Calculated properties

Cu$_{3}$PSe$_{2}$S$_{2}$(110) [Pmn2$_{1}$], terminated by Cu over Se, from the bulk band edges
functional: HSE06 hybrid DFT
ionization energy: 5.26 eV

thortveitite-type scandium pyrogermanate(010), terminated by Sc over 2 O, from the bulk band edges
functional: HSE06 hybrid DFT
ionization energy: 8.18 eV